First-principles data

Calculations on K3AgU3S8 (R-3m) with r2SCAN+rVV10 yield an energy above the convex hull of 51 meV atom⁻¹, a cohesive energy per atom of 4.80 eV atom⁻¹, a volumetric mass density of 4.91 g/cm³ and a DFT+SOC formation energy of -1.563 eV atom⁻¹.
Calculations on Gd3Mg3PtGe2 (P-62m) with DFT-r2SCAN yield a ρ × λ (worst axis) of 48.4 ×10⁻¹⁶ Ω m².